According to LAK on r2SCAN geometries, a Ga atom (neighbours O at 1.81, 1.84, 1.87 and 1.89 Å; nearest metal Ga at 2.92 Å; 2.33 Å from the defect) at an O vacancy (charge +2; the missing O was bonded to 1 In, 2 Ga and 1 Zn; nearest metals Zn at 2.2 Å, Ga at 2.3 Å, Ga at 2.3 Å, In at 2.5 Å and Ga at 3.3 Å) in a-In–Ga–Zn–O with cation ratio In:Ga:Zn = 2:3:1 (remark: such values missed their lab check; a learned potential made the glass; includes a lasting rearrangement of the glass) has a ⁷¹Ga quadrupolar coupling constant C_Q of -15.7 MHz and a quadrupolar asymmetry of 0.62.

At the LAK on r2SCAN geometries level, a Ga atom (bonded to 4 O; 2.99 Å from the defect) at an O vacancy (charge 0; the missing O was bonded to 3 In; nearest metals In at 1.6 Å, In at 2.2 Å, In at 2.6 Å, In at 2.8 Å and Ga at 3.0 Å) in non-crystalline In-Ga oxide of metal composition In:Ga = 3:1 (remark: such values missed their lab check; a learned potential made the glass) shows a ⁷¹Ga quadrupolar coupling constant C_Q of 7.9 MHz.

At the r2SCAN level, a Ga atom (bonded to 4 O; 3.84 Å from the defect) at an O vacancy holding one H (charge -1; as H on metal; the missing O was bonded to 3 Ga; nearest metals Ga at 2.0 Å, Ga at 2.2 Å, Ga at 2.2 Å, Ga at 3.4 Å and In at 3.5 Å) in amorphous In-Ga oxide (In:Ga = 1:5) (remark: such values missed their lab check; a learned potential made the glass; it may ionize in a larger cell; metals trap two of the electrons, and in HSE06 such forms are almost never as stable as charge +1; the sign means little, as η is near 1) shows a ⁷¹Ga quadrupolar coupling constant C_Q of 13.9 MHz and a quadrupolar asymmetry of 0.99.

According to r2SCAN, a Ga atom (bonded to 5 O; 3.10 Å from the defect) at interstitial H (charge +1; as a hydroxyl; nearest metals Ga at 2.6 Å, Ga at 2.6 Å, Ga at 2.7 Å, Ga at 3.1 Å and In at 3.3 Å) in non-crystalline In-Ga oxide of metal composition In:Ga = 1:2 (remark: such values missed their lab check; a learned potential made the glass; includes a lasting rearrangement of the glass) has a ⁷¹Ga quadrupolar coupling constant C_Q of -11.6 MHz and a quadrupolar asymmetry of 0.74.

According to HSE06 on r2SCAN geometries, a Ga atom (bonded to 5 O and 1 H; to 6 O without the defect; 2.11 Å from the defect) at an O vacancy holding one H (charge +1; as H on metal; the missing O was bonded to 1 In and 3 Ga; nearest metals Ga at 1.9 Å, Ga at 2.1 Å, Ga at 2.5 Å, In at 2.5 Å and Ga at 3.2 Å) in a-In–Ga–Zn–O with cation ratio In:Ga:Zn = 1:4:1 (remark: such values missed their lab check; a learned potential made the glass) has a ⁷¹Ga quadrupolar coupling constant C_Q of -15.4 MHz.

At the HSE06 on r2SCAN geometries level, a Ga atom (bonded to 4 O; 3.51 Å from the defect) at interstitial H (charge -1; as a hydroxyl; nearest metals Ga at 2.4 Å, Zn at 2.7 Å, Ga at 2.8 Å, Ga at 3.0 Å and Ga at 3.0 Å) in non-crystalline Ga-Zn oxide of metal composition Ga:Zn = 2:1 (remark: such values missed their lab check; a learned potential made the glass; metals trap two of the electrons) shows a ⁷¹Ga quadrupolar coupling constant C_Q of 16.6 MHz.

At the r2SCAN level, a Ga atom (bonded to 4 O; 2.82 Å from the defect) at interstitial H (charge -1; as H on metal; nearest metals Zn at 1.6 Å, Ga at 1.8 Å, Ga at 2.7 Å, Ga at 2.8 Å and Ga at 2.8 Å) in non-crystalline Ga-Zn oxide of metal composition Ga:Zn = 5:1 (remark: such values missed their lab check; a learned potential made the glass; usually not the lowest form at this charge) shows a ⁷¹Ga quadrupolar coupling constant C_Q of 10.9 MHz and a quadrupolar asymmetry of 0.08.

At the LAK on r2SCAN geometries level, a Ga atom (bonded to 4 O; 3.81 Å from the defect) at interstitial H (charge +1; as a hydroxyl; nearest metals Zn at 2.3 Å, Zn at 2.5 Å, Zn at 2.8 Å, Ga at 3.1 Å and Zn at 3.1 Å) in a-In–Ga–Zn–O with cation ratio In:Ga:Zn = 3:1:2 (remark: such values missed their lab check; a learned potential made the glass) shows a ⁷¹Ga quadrupolar coupling constant C_Q of 10.8 MHz.

According to LAK on r2SCAN geometries, a Ga atom (bonded to 4 O; 3.04 Å from the defect) at an O vacancy holding one H (charge +1; as H on metal; the missing O was bonded to 1 In and 2 Ga; nearest metals Ga at 1.7 Å, In at 2.7 Å, Ga at 2.9 Å, Ga at 3.0 Å and Zn at 3.1 Å) in a-In–Ga–Zn–O with cation ratio In:Ga:Zn = 1:2:1 (remark: such values missed their lab check; a learned potential made the glass) has a ⁷¹Ga quadrupolar coupling constant C_Q of 18.8 MHz.

According to LAK on r2SCAN geometries, a Ga atom (bonded to 4 O; 1.97 Å from the defect) at an O vacancy (charge +2; the missing O was bonded to 2 Ga and 1 Zn; nearest metals Ga at 2.0 Å, Ga at 2.1 Å, Zn at 2.5 Å, Ga at 3.3 Å and Ga at 3.4 Å) in amorphous Ga-Zn oxide (Ga:Zn = 1:1) (remark: such values missed their lab check; a learned potential made the glass) has a ⁷¹Ga quadrupolar coupling constant C_Q of 38.4 MHz.

At the r2SCAN level, a Ga atom (bonded to 4 O; to 5 O without the defect; 2.22 Å from the defect) at an O vacancy (charge 0; the missing O was bonded to 1 Ga and 3 Zn; nearest metals Zn at 1.5 Å, Ga at 2.2 Å, Zn at 2.4 Å, Zn at 2.6 Å and Ga at 3.1 Å) in a-In–Ga–Zn–O with cation ratio In:Ga:Zn = 1:3:6 (remark: such values missed their lab check; a learned potential made the glass; it may ionize in a larger cell) shows a ⁷¹Ga quadrupolar coupling constant C_Q of 17.3 MHz and a quadrupolar asymmetry of 0.38.

At the HSE06 on r2SCAN geometries level, a Ga atom (bonded to 4 O; 2.84 Å from the defect) at an O vacancy holding one H (charge -1; as H on metal; the missing O was bonded to 1 In, 1 Ga and 1 Zn; nearest metals In at 1.9 Å, Ga at 2.0 Å, Zn at 2.4 Å, In at 2.5 Å and Ga at 3.0 Å) in amorphous In-Ga-Zn oxide (In:Ga:Zn = 3:2:1) (remark: such values missed their lab check; a learned potential made the glass; it may ionize in a larger cell; metals trap two of the electrons, and in HSE06 such forms are almost never as stable as charge +1; includes a lasting rearrangement of the glass; the sign means little, as η is near 1) shows a ⁷¹Ga quadrupolar coupling constant C_Q of -16.4 MHz.